Computed values

Q: What does r2SCAN give for a (101)-oriented Ru2NdGe2 surface (space group I4/mmm, #139) (outermost layer a half layer of Nd, subsurface Ru)?
A: The direction-averaged surface stress (tensile positive) is 0.6 N/m.

Q: What does r2SCAN give for Mg$_2$Pt (110) (space group I4/mcm) (terminated by a half-occupied layer of Mg over Mg)?
A: The Mg surface-atom displacement along the outward normal, referenced to the slab center is -0.18 Å.

Task: estimate the r2SCAN result for Fe$_2$MnGe (111) (space group P4/mmm) (terminated by Fe$_2$MnGe over Fe$_2$MnGe).
Answer: direction-averaged surface stress (tensile positive) 1.4 N/m

Q: What does PBE0 give for a substitutional germanium impurity at the zirconium site neighboring a substitutional yttrium impurity at the zirconium site in baddeleyite (zirconium dioxide)?
A: The binding energy for (Ge$_\text{Zr}$-Y$_\text{Zr}$)$^{0}$ from Ge$_\text{Zr}^{+1}$ + Y$_\text{Zr}^{-1}$ (energy released on pairing) is 0.62 eV, the binding energy for (Ge$_\text{Zr}$-Y$_\text{Zr}$)$^{-1}$ from Ge$_\text{Zr}^{0}$ + Y$_\text{Zr}^{-1}$ (energy released on pairing) is 0.30 eV and the binding energy for (Ge$_\text{Zr}$-Y$_\text{Zr}$)$^{-3}$ from Ge$_\text{Zr}^{-2}$ + Y$_\text{Zr}^{-1}$ (energy released on pairing) is -0.22 eV.

Q: What does r²SCAN with HSE06 band edges give for interstitial Mg in Mg2V2O7 (space group P-1) (remark: further charges may be stable)?
A: The no. of unpaired e⁻ (charge +2) is 0.00, the no. of unpaired e⁻ (charge +1) is 1 and the no. of unpaired e⁻ (charge 0) is 2.

Task: estimate the HSE06 result for a substitutional cadmium impurity at the gallium site neighboring a substitutional lithium impurity at the gallium site in gallium nitride (remark: the host may rearrange around Cd_Ga–Li_Ga(0)).
Answer: metastable acceptor level (0/-1) above E$_v$ 1.23 eV and metastable acceptor level (0/-1) below E$_c$ 1.96 eV

Task: estimate the r²SCAN with HSE06 band edges result for Eu on Bi's site in DyBi2O4I (space group P4/mmm) (in the growth that favours it most) (remark: further charges may be stable).
Answer: formation energy ΔE$_f$ with the Fermi level at the center of the bandgap 0.38 eV

Q: What does r²SCAN with HSE06 band edges give for a substitutional magnesium impurity at the indium site in wolframite-type indium tantalate (at the chemical potential limit most favorable to the defect) (remark: further charges may be stable)?
A: The ΔE$_f$(q = +1) with the Fermi energy at the VBM is 1.76 eV, the ΔE$_f$(q = 0) with the Fermi energy at the VBM is 1.66 eV and the ΔE$_f$(q = -1) with the Fermi energy at the VBM is 2.69 eV.

Q: What does r2SCAN give for the (110) surface of Cr2GeS4 (space group Fd-3m) (ending in half a plane of S over Cr)?
A: The WF is 4.53 eV.

Task: estimate the DD-RSH-CAM result for S vacancy in Li2SrGeS4 (space group I-42m) (remark: further charges may be stable).
Answer: double donor level (+2/+1) above E$_v$ 1.59 eV, double donor level (+2/+1) below E$_c$ 2.54 eV, donor level (+1/0) above E$_v$ 1.73 eV and donor level (+1/0) below E$_c$ 2.40 eV

Task: estimate the HSE06 result for a substitutional antimony impurity at the germanium site in γ-calcium orthogermanate.
Answer: FWHM at room temperature of the luminescence from hole capture by a centre of charge 0 0.82 eV

Q: What does r²SCAN+rVV10 with HSE06 band edges give for a mercury-on-magnesium antisite defect in MgHg$_3$Te$_4$ (space group P$\bar{4}$3m) (at the chemical potential limit most favorable to the defect) (remark: Its formation energy is below zero at every Fermi level, so either the crystal takes up this defect in bulk, or a competing phase that would limit it isn't listed)?
A: The ΔE$_f$(q = +2) with the Fermi energy at the VBM is 0.55 eV and the ΔE$_f$(q = 0) with the Fermi energy at the VBM is -0.11 eV.